DFT results

- indium zinc oxide (amorphous, 1 In per 1 Zn), O atom (bonded to 2 In and 2 Zn; 2.70 Å from the defect) (the higher in shift of 2 such) at an O vacancy holding one H (charge -1; as H on metal; the missing O was bonded to 3 In and 1 Zn; nearest metals In at 1.7 Å, In at 2.3 Å, In at 2.5 Å, In at 2.5 Å and Zn at 3.5 Å): r2SCAN (remark: not checked against measurements; a learned potential made the glass; it may ionize in a larger cell; metals trap two of the electrons, and in HSE06 such forms are almost never as stable as charge +1; without the cell's charged background, about 0.2 eV higher per unit of positive charge; with the core hole its sign may differ) O 1s binding energy shift without final-state effects, relative to the O average in the defect-free film 0.02 eV, ΔE_B(O 1s, initial state) with respect to the same site in the defect-free cell -0.08 eV
- indium zinc oxide (amorphous, 1 In per 5 Zn), O atom (bonded to 1 In and 3 Zn; 3.11 Å from the defect) at an O vacancy holding one H (charge +1; as H on metal; the missing O was bonded to 3 In; nearest metals In at 2.1 Å, In at 2.2 Å, In at 2.9 Å, In at 3.5 Å and Zn at 3.6 Å): r2SCAN (remark: not checked against measurements; a learned potential made the glass; without the cell's charged background, about 0.2 eV higher per unit of positive charge; with the core hole its sign may differ) O 1s binding energy shift without final-state effects, relative to the O average in the defect-free film 0.40 eV, ΔE_B(O 1s, initial state) with respect to the same site in the defect-free cell 0.23 eV
- a-InGaZnO4, O atom (bonded to 1 In, 1 Ga and 2 Zn; 2.39 Å from the defect) at an O vacancy holding one H (charge +1; as H on metal; the missing O was bonded to 1 In, 2 Ga and 1 Zn; nearest metals Zn at 2.0 Å, Ga at 2.2 Å, In at 2.3 Å, Zn at 3.3 Å and Ga at 3.4 Å): r2SCAN (remark: not checked against measurements; a learned potential made the glass; includes a lasting rearrangement of the glass; without the cell's charged background, about 0.2 eV higher per unit of positive charge; with the core hole its sign may differ) O 1s binding energy shift without final-state effects, relative to the O average in the defect-free film 0.24 eV, ΔE_B(O 1s, initial state) with respect to the same site in the defect-free cell 0.29 eV
- a-InGaZnO (In:Ga:Zn = 3:1:2), O atom (bonded to 2 In and 1 Ga; 2.71 Å from the defect) at an O vacancy holding two H (charge 0; as two H on metals; the missing O was bonded to 2 In and 1 Ga; nearest metals In at 1.8 Å, Ga at 2.1 Å, In at 2.4 Å, Ga at 3.1 Å and Zn at 3.4 Å): r2SCAN (remark: not checked against measurements; a learned potential made the glass; includes a lasting rearrangement of the glass; with the core hole its sign may differ) O 1s binding energy shift without final-state effects, relative to the O average in the defect-free film 0.06 eV, ΔE_B(O 1s, initial state) with respect to the same site in the defect-free cell -0.02 eV
- amorphous In-Ga-Zn oxide (In:Ga:Zn = 3:1:1), O atom (bonded to 2 In and 1 Ga; 3.87 Å from the defect) at an O vacancy holding one H (charge +1; as H on metal; the missing O was bonded to 2 In and 2 Zn; nearest metals Zn at 1.8 Å, In at 2.2 Å, Zn at 2.6 Å, In at 3.1 Å and Ga at 3.1 Å): r2SCAN (remark: not checked against measurements; a learned potential made the glass; without the cell's charged background, about 0.2 eV higher per unit of positive charge; with the core hole its sign may differ) O 1s binding energy shift without final-state effects, relative to the O average in the defect-free film 0.05 eV, ΔE_B(O 1s, initial state) with respect to the same site in the defect-free cell 0.25 eV
- gallium zinc oxide (amorphous, 1 Ga per 5 Zn), O atom (bonded to 1 Ga and 2 Zn; 2.94 Å from the defect) at an O vacancy holding one H (charge -1; as H on metal; the missing O was bonded to 4 Zn; nearest metals Zn at 1.8 Å, Zn at 1.8 Å, Zn at 2.2 Å, Zn at 2.7 Å and Zn at 3.3 Å): r2SCAN (remark: not checked against measurements; a learned potential made the glass; metals trap two of the electrons, and in HSE06 such forms are almost never as stable as charge +1; without the cell's charged background, about 0.2 eV higher per unit of positive charge; with the core hole its sign may differ) O 1s binding energy shift without final-state effects, relative to the O average in the defect-free film -0.13 eV, ΔE_B(O 1s, initial state) with respect to the same site in the defect-free cell -0.03 eV
- a-Ga2O3, O atom (bonded to 4 Ga; 3.92 Å from the defect) at an O vacancy holding one H (charge +1; as H on metal; the missing O was bonded to 4 Ga; nearest metals Ga at 1.8 Å, Ga at 2.1 Å, Ga at 2.2 Å, Ga at 2.3 Å and Ga at 3.4 Å): r2SCAN (remark: not checked against measurements; a learned potential made the glass; without the cell's charged background, about 0.2 eV higher per unit of positive charge; with the core hole its sign may differ) O 1s binding energy shift without final-state effects, relative to the O average in the defect-free film 0.69 eV, ΔE_B(O 1s, initial state) with respect to the same site in the defect-free cell 0.15 eV
- a-InGaZnO (In:Ga:Zn = 2:2:1), O atom (bonded to 2 In, 1 Ga and 1 Zn; to 1 In, 1 Ga and 1 Zn without the defect; 3.74 Å from the defect) at interstitial H (charge +1; as a hydroxyl; nearest metals In at 2.3 Å, Ga at 2.6 Å, In at 2.6 Å, In at 2.7 Å and Ga at 2.9 Å): r2SCAN (remark: not checked against measurements; a learned potential made the glass; without the cell's charged background, about 0.2 eV higher per unit of positive charge; with the core hole its sign may differ) O 1s binding energy shift without final-state effects, relative to the O average in the defect-free film 0.60 eV, ΔE_B(O 1s, initial state) with respect to the same site in the defect-free cell 0.65 eV
- indium zinc oxide (amorphous, 1 In per 2 Zn), O atom (bonded to 2 In and 1 Zn; 3.61 Å from the defect) at an O vacancy holding one H (charge -1; as H on metal; the missing O was bonded to 4 In; nearest metals In at 1.9 Å, In at 2.2 Å, In at 2.3 Å, In at 2.7 Å and Zn at 2.9 Å): r2SCAN (remark: not checked against measurements; a learned potential made the glass; it may ionize in a larger cell; metals trap two of the electrons, and in HSE06 such forms are almost never as stable as charge +1; without the cell's charged background, about 0.2 eV higher per unit of positive charge; with the core hole its sign may differ) O 1s binding energy shift without final-state effects, relative to the O average in the defect-free film -0.68 eV, ΔE_B(O 1s, initial state) with respect to the same site in the defect-free cell -0.06 eV
- a-InGaZnO (In:Ga:Zn = 10:1:1), O atom (bonded to 4 In; 3.09 Å from the defect) at interstitial H (charge +1; as a hydroxyl; nearest metals In at 2.6 Å, In at 2.7 Å, In at 2.8 Å, Ga at 3.0 Å and In at 3.2 Å): r2SCAN (remark: not checked against measurements; a learned potential made the glass; without the cell's charged background, about 0.2 eV higher per unit of positive charge; with the core hole its sign may differ) O 1s binding energy shift without final-state effects, relative to the O average in the defect-free film -0.14 eV, ΔE_B(O 1s, initial state) with respect to the same site in the defect-free cell 0.15 eV
- amorphous In-Zn oxide (In:Zn = 5:1), O atom (bonded to 3 In; 2.73 Å from the defect) at interstitial H (charge -1; as H on metal; nearest metals Zn at 1.6 Å, In at 1.9 Å, In at 2.9 Å, Zn at 3.1 Å and In at 3.5 Å): r2SCAN (remark: not checked against measurements; a learned potential made the glass; usually not the lowest form at this charge; without the cell's charged background, about 0.2 eV higher per unit of positive charge; with the core hole its sign may differ) O 1s binding energy shift without final-state effects, relative to the O average in the defect-free film 0.21 eV, ΔE_B(O 1s, initial state) with respect to the same site in the defect-free cell -0.15 eV
- indium zinc oxide (amorphous, 1 In per 3 Zn), O atom (bonded to 4 Zn; 3.61 Å from the defect) at interstitial H (charge +1; as a hydroxyl; nearest metals Zn at 2.5 Å, Zn at 2.5 Å, Zn at 2.5 Å, Zn at 2.6 Å and Zn at 2.7 Å): r2SCAN (remark: not checked against measurements; a learned potential made the glass; without the cell's charged background, about 0.2 eV higher per unit of positive charge; with the core hole its sign may differ) O 1s binding energy shift without final-state effects, relative to the O average in the defect-free film -0.21 eV, ΔE_B(O 1s, initial state) with respect to the same site in the defect-free cell -0.05 eV
- a-In2O3, O atom (bonded to 4 In; 2.75 Å from the defect) at interstitial H (charge -1; as H on metal; nearest metals In at 1.8 Å, In at 1.9 Å, In at 2.8 Å, In at 2.9 Å and In at 3.5 Å): r2SCAN (remark: not checked against measurements; a learned potential made the glass; usually not the lowest form at this charge; without the cell's charged background, about 0.2 eV higher per unit of positive charge; with the core hole its sign may differ) O 1s binding energy shift without final-state effects, relative to the O average in the defect-free film 0.64 eV, ΔE_B(O 1s, initial state) with respect to the same site in the defect-free cell 0.31 eV
- a-InGaZnO (In:Ga:Zn = 2:1:1), O atom (bonded to 2 In and 1 Ga; 2.76 Å from the defect) at an O vacancy holding two H (charge +2; as one H on metal and a hydroxyl; the missing O was bonded to 2 Ga and 1 Zn; nearest metals Ga at 1.8 Å, Ga at 1.9 Å, Zn at 2.1 Å, Ga at 2.5 Å and Ga at 3.7 Å): r2SCAN (remark: not checked against measurements; a learned potential made the glass; without the cell's charged background, about 0.2 eV higher per unit of positive charge; with the core hole its sign may differ) O 1s binding energy shift without final-state effects, relative to the O average in the defect-free film -0.10 eV, ΔE_B(O 1s, initial state) with respect to the same site in the defect-free cell 0.10 eV
- a-InGaZnO (In:Ga:Zn = 1:3:6), O atom (bonded to 1 In, 1 Ga and 1 Zn; 3.27 Å from the defect) at an O vacancy holding two H (charge +2; as one H on metal and a hydroxyl; the missing O was bonded to 1 In, 1 Ga and 1 Zn; nearest metals Ga at 2.1 Å, Zn at 2.5 Å, In at 2.7 Å, Zn at 3.3 Å and Ga at 3.5 Å): r2SCAN (remark: not checked against measurements; a learned potential made the glass; without the cell's charged background, about 0.2 eV higher per unit of positive charge; with the core hole its sign may differ) O 1s binding energy shift without final-state effects, relative to the O average in the defect-free film -0.30 eV, ΔE_B(O 1s, initial state) with respect to the same site in the defect-free cell -0.05 eV
- a-InGaZnO (In:Ga:Zn = 1:1:2), O atom (neighbours Ga at 1.84 Å (which has 4 O), Ga at 1.88 Å (4 O), Zn at 2.06 Å (4 O), Zn at 2.44 Å (4 O)), pristine, quenched model 5: r2SCAN (remark: not checked against measurements; a learned potential made the glass) O 1s binding energy shift without final-state effects, relative to the O average in the defect-free film 0.71 eV
- a-InGaZnO (In:Ga:Zn = 2:1:3), O atom (bonded to 3 In and 2 Zn; 2.66 Å from the defect) at interstitial H (charge -1; as H on metal; nearest metals In at 1.8 Å, In at 2.5 Å, In at 2.9 Å, In at 3.2 Å and Zn at 3.3 Å): r2SCAN (remark: not checked against measurements; a learned potential made the glass; usually not the lowest form at this charge; without the cell's charged background, about 0.2 eV higher per unit of positive charge; with the core hole its sign may differ) O 1s binding energy shift without final-state effects, relative to the O average in the defect-free film 0.44 eV, ΔE_B(O 1s, initial state) with respect to the same site in the defect-free cell 0.06 eV
- indium zinc oxide (amorphous, 2 In per 1 Zn), O atom (bonded to 3 In; 2.48 Å from the defect) at an O vacancy holding two H (charge +2; as one H on metal and a hydroxyl; the missing O was bonded to 2 In and 2 Zn; nearest metals In at 2.0 Å, Zn at 2.1 Å, In at 2.7 Å, Zn at 3.3 Å and Zn at 3.4 Å): r2SCAN (remark: not checked against measurements; a learned potential made the glass; without the cell's charged background, about 0.2 eV higher per unit of positive charge; with the core hole its sign may differ) O 1s binding energy shift without final-state effects, relative to the O average in the defect-free film 0.23 eV, ΔE_B(O 1s, initial state) with respect to the same site in the defect-free cell 0.33 eV
- gallium zinc oxide (amorphous, 1 Ga per 2 Zn), O atom (bonded to 4 Zn; 3.80 Å from the defect) at interstitial H (charge -1; as a hydroxyl; nearest metals Zn at 2.4 Å, Ga at 2.5 Å, Zn at 2.5 Å, Zn at 2.5 Å and Ga at 3.0 Å): r2SCAN (remark: not checked against measurements; a learned potential made the glass; metals trap two of the electrons, and in HSE06 such forms are almost never as stable as charge +1; without the cell's charged background, about 0.2 eV higher per unit of positive charge; with the core hole its sign may differ) O 1s binding energy shift without final-state effects, relative to the O average in the defect-free film -0.43 eV, ΔE_B(O 1s, initial state) with respect to the same site in the defect-free cell 0.01 eV
- amorphous In-Ga-Zn oxide (In:Ga:Zn = 1:3:2), O atom (bonded to 2 Ga and 1 Zn; 2.87 Å from the defect) at an O vacancy (charge 0; the missing O was bonded to 2 Ga and 1 Zn; nearest metals Ga at 1.5 Å, Ga at 1.8 Å, Zn at 2.7 Å, Ga at 3.4 Å and Zn at 3.5 Å): r2SCAN (remark: not checked against measurements; a learned potential made the glass; with the core hole its sign may differ) O 1s binding energy shift without final-state effects, relative to the O average in the defect-free film -0.02 eV, ΔE_B(O 1s, initial state) with respect to the same site in the defect-free cell 0.07 eV
- indium gallium oxide (amorphous, 1 In per 5 Ga), O atom (bonded to 1 In and 2 Ga; to 2 In and 2 Ga without the defect; 2.40 Å from the defect) at an O vacancy holding two H (charge +2; as one H on metal and a hydroxyl; the missing O was bonded to 1 In and 3 Ga; nearest metals Ga at 1.9 Å, Ga at 2.2 Å, Ga at 2.3 Å, In at 2.5 Å and Ga at 3.6 Å): r2SCAN (remark: not checked against measurements; a learned potential made the glass; without the cell's charged background, about 0.2 eV higher per unit of positive charge; with the core hole its sign may differ) O 1s binding energy shift without final-state effects, relative to the O average in the defect-free film 0.64 eV, ΔE_B(O 1s, initial state) with respect to the same site in the defect-free cell 0.34 eV
- a-InGaZnO (In:Ga:Zn = 1:2:1), O atom (bonded to 2 Ga and 1 Zn; 2.58 Å from the defect) at interstitial H (charge +1; as a hydroxyl; nearest metals Zn at 2.5 Å, Zn at 2.5 Å, Zn at 2.5 Å, Ga at 3.2 Å and Ga at 3.2 Å): r2SCAN (remark: not checked against measurements; a learned potential made the glass; without the cell's charged background, about 0.2 eV higher per unit of positive charge; with the core hole its sign may differ) O 1s binding energy shift without final-state effects, relative to the O average in the defect-free film 0.34 eV, ΔE_B(O 1s, initial state) with respect to the same site in the defect-free cell -0.03 eV
- a-InGaZnO (In:Ga:Zn = 4:2:3), O atom (bonded to 2 In, 1 Ga and 1 Zn; 3.65 Å from the defect) at interstitial H (charge -1; as a hydroxyl; nearest metals Zn at 2.7 Å, Ga at 2.7 Å, Zn at 2.7 Å, In at 2.8 Å and In at 3.0 Å): r2SCAN (remark: not checked against measurements; a learned potential made the glass; metals trap two of the electrons, and in HSE06 such forms are almost never as stable as charge +1; includes a lasting rearrangement of the glass; without the cell's charged background, about 0.2 eV higher per unit of positive charge; with the core hole its sign may differ) O 1s binding energy shift without final-state effects, relative to the O average in the defect-free film 0.17 eV, ΔE_B(O 1s, initial state) with respect to the same site in the defect-free cell -0.02 eV